Computed values

1. NbVN2 (P-6m2, hexagonal): hybrid DFT (HSE06) density of states N(E) averaged over approximately E_F ± 0.4 eV 0.197 states/eV per atom
2. Co2HfSi2 (I4/mmm), Ag substituting for Co, 1 in 10: hybrid DFT (HSE06) density of states N(E) averaged over approximately E_F ± 0.4 eV 0.333 states/eV per atom
3. Mg3IrCu2 (P-3m1, trigonal): DFT (PBEsol) density of states N(E) averaged over approximately E_F ± 0.4 eV 0.316 states/eV per atom
4. CaMg6In4 (P-6m2, hexagonal), neutral V_Mg (11-fold site), 33 atoms per supercell: DFT-LDA density of states N(E) averaged over approximately E_F ± 0.4 eV 0.375 states/eV per atom